First-principles data

Calculations on tetragonal P42/nmc ZrO2 with Ge substituting 6.25% of the cations (clamped to the polar phase's (001) plane at +2% biaxial strain, in its own lowest orientation, one quasi-random Zr30Ge2O64 cell) with r²SCAN+rVV10 (remark: the tetragonal cell is distorted, and is tetragonal only on average) yield an average effective coordination number of Ge of 4.0, a mean interatomic distance from Ge to its bonded neighbors of 1.790 Å, an average effective coordination number of Zr of 6.2, a mean interatomic distance from Zr to its bonded neighbors of 2.134 Å, an average effective coordination number of O of 2.9 and a mean interatomic distance from O to its bonded neighbors of 2.100 Å.